First-principles data

amorphous SiO$_2$/largely crystalline HfO$_2$ with a mixed oxide layer of 75% Mo and 25% La by DFT-r2SCAN (remark: a learned potential made the glass) => ΔV$_{th}$ -0.326 V, added thickness 4.061 Å, ΔE per cation vs. crystalline oxide -0.384 eV
amorphous SiO2/largely crystalline HfO2 with an oxide layer of 50% Nb and 50% Sc by DFT-r2SCAN (remark: a learned potential made the glass) => ΔV$_{th}$ -0.100 V, added thickness 2.746 Å, ΔE per cation vs. crystalline oxide 0.132 eV
amorphous SiO2/largely crystalline HfO2 with an oxide layer of 75% Pm and 25% Pb by DFT-r2SCAN (remark: a learned potential made the glass) => ΔV$_{th}$ -0.621 V, added thickness 2.725 Å, ΔE per cation vs. crystalline oxide -0.314 eV
amorphous SiO$_2$/largely crystalline HfO$_2$ with a mixed oxide layer of 75% Sc and 25% Gd by DFT-r2SCAN (remark: a learned potential made the glass) => ΔV$_{th}$ -0.302 V, added thickness 2.237 Å, ΔE per cation vs. crystalline oxide 0.134 eV
amorphous SiO$_2$/largely crystalline HfO$_2$ with a mixed oxide layer of 75% Ba and 25% Pb by DFT-r2SCAN (remark: a learned potential made the glass) => ΔV$_{th}$ -1.368 V, added thickness 3.132 Å, ΔE per cation vs. crystalline oxide -1.175 eV
amorphous SiO2/largely crystalline HfO2 with an oxide layer of 50% Ca and 50% La, at 3.6×10¹⁴ cations/cm² by DFT-r2SCAN (remark: a learned potential made the glass; this method failed its lab check) => ΔV$_{th}$ -0.350 V, added thickness 1.269 Å, ΔE per cation vs. crystalline oxide -0.650 eV
amorphous SiO$_2$/largely crystalline HfO$_2$ with a mixed oxide layer of 50% Ba and 50% Li by DFT-r2SCAN (remark: a learned potential made the glass) => ΔV$_{th}$ -1.158 V, added thickness 1.985 Å, ΔE per cation vs. crystalline oxide -1.179 eV
amorphous SiO2/largely crystalline HfO2 with an oxide layer of 75% Sc and 25% Ag by DFT-r2SCAN (remark: a learned potential made the glass) => ΔV$_{th}$ -0.388 V, added thickness 2.094 Å, ΔE per cation vs. crystalline oxide 0.222 eV